First-principles data

* luzonite Ga3AlAs4 in P-43m, Rh on Al's site, an ordered alloy: HSE06 hybrid DFT nearest-neighbor Rh-As distance (charge state -2) 2.39 Å, off-center distance of the Rh dopant, charge state -2 0.21 Å